First-principles data

Nb6Sn2As (P-62m); PET-MAD-S 1.6 (machine-learned potential); min. optical phonon freq. at Γ (imag. as negative) 67.96 cm^-1
Pd₄AgGa (Cmmm, no. 65); MACE-MPA-0 (machine-learned potential); min. optical phonon freq. at Γ (imag. as negative) 92.44 cm^-1
magnesium telluride (F4̄3m, no. 216), biaxial ε∥ = +1%, (110) plane; DFT (PBEsol); min. optical phonon freq. at Γ (imag. as negative) 233.9 cm^-1; ε∞ (isotropic average) 5.585; orientationally averaged refractive index in the long-wavelength limit 2.363
Ga4AlSb2As3 (Imm2); DFT (PBEsol); min. optical phonon freq. at Γ (imag. as negative) 45.55 cm^-1
C₈H₇Cl₄N₂O₂ (P2₁/m, no. 11), under an applied pressure of 4.5 GPa; r²SCAN+D3(BJ); min. optical phonon freq. at Γ (imag. as negative) 51.63 cm^-1
Fe₄CoNi₃ (P4/mmm, no. 123); EAM (force field); min. optical phonon freq. at Γ (imag. as negative) 77.62 cm^-1
Sc₆SnGeO₄ (C2/m, no. 12); SevenNet-l3i5 (machine-learned potential); min. optical phonon freq. at Γ (imag. as negative) -70.37 cm^-1
Ni₂Au₂In₅Bi (P3m1, no. 156); SevenNet-l3i5 (machine-learned potential) (remark: doubtful: it relaxed to a cell whose proportions differ from the given one's by over 8%); min. optical phonon freq. at Γ (imag. as negative) 21.94 cm^-1
Lu₃O (P6₃22, no. 182); DFT (PBEsol); min. optical phonon freq. at Γ (imag. as negative) 80.29 cm^-1
C34H20F4O2 (P-1); HSE06+D3(BJ); min. optical phonon freq. at Γ (imag. as negative) 47.38 cm^-1
CsNaHgBi (R3m); PET-OMat-S (machine-learned potential); min. optical phonon freq. at Γ (imag. as negative) 20.73 cm^-1
ZnTiPt₆ (P4/mmm, no. 123); PET-MAD-S 1.6 (machine-learned potential); min. optical phonon freq. at Γ (imag. as negative) 74.82 cm^-1
In₂PSb (Pmc2₁, no. 26); PET-MAD-S 1.6 (machine-learned potential); min. optical phonon freq. at Γ (imag. as negative) 34.88 cm^-1
VNbO4 (P-4m2); PET-OMat-S (machine-learned potential); min. optical phonon freq. at Γ (imag. as negative) -65.52 cm^-1
RuPt4NiAl4 (Amm2); PET-OMat-S (machine-learned potential); min. optical phonon freq. at Γ (imag. as negative) 48.97 cm^-1
Au₆InSb (I4/mmm, no. 139); SevenNet-0 (machine-learned potential); min. optical phonon freq. at Γ (imag. as negative) 11.81 cm^-1